First-principles data

| compound | case | functional | remark | result |
|---|---|---|---|---|
| Si₀.₅Ge₀.₅(100)-(2×1):H with one H per dimer atom | surface Ge atom (bonded to 2 Ge and Si; 0.2 Å above the adsorbate-free surface's top heavy atom) beside reacted 1,3-dimethylimidazol-2-ylidene (turned into C5H9N2 (with H from the slab, with no bond to the surface)), adsorbate coverage of 0.82 per nm² | r2SCAN ΔSCF on r2SCAN+rVV10 geometries | one random arrangement of the alloy; a 3p hole stands in for the 3d one; other products may be lower | core-level Ge 3d5/2 binding energy (from the vacuum level of the adsorbate-free surface, calibrated to one measured line) 33.22 eV; core-level Ge 3d5/2 binding-energy shift (relative to the substrate's own line) -0.42 eV; initial-state part of the Ge 3d5/2 shift (relative to the substrate's own line) -0.36 eV; final-state (screening) part of the Ge 3d5/2 shift (relative to the substrate's own line) -0.06 eV |
| a-Si₃N₄ with an areal density of 4.3 per nm² for NH₂ and 4.3 per nm² for NH | MoO2Cl2 adsorbed on a full inhibitor layer of pivalic acid (bound by tBuCOOH + NH2* → C5H9O2* + NH3; 3.4 per nm²), less one molecule per cell,, in-plane cell area 1.16 nm² | r2SCAN+rVV10 | not checked against measurements; one patch of a glass that a learned potential made; the slab has a lower form | molecular adsorption energy (negative if bound) -1.04 eV |